DFT results

According to GGA-PBEsol, HfTiNi₂Si₂ in R3m, #160 (remark: doubtful) has a hole effective mass (harmonic mean over directions) of 0.930 m_0.